First-principles data

ωB97M-V//ωB97X-D3(BJ) predicts that gaseous SbH2(OSiMe3) (name: dihydrido(trimethylsiloxo)antimony) has a Sb 5p weight in the hole orbital created by vertical ionization of 46 %, a H 1s weight in the hole orbital created by vertical ionization of 17 %, an O 2p weight in the hole orbital created by vertical ionization of 15 %, a Sb 5s weight in the hole orbital created by vertical ionization of 14 %, a C 2p weight in the hole orbital created by vertical ionization of 4 % and a r.m.s. radius of the orbital that loses an electron on vertical ionisation of 1.9 Å.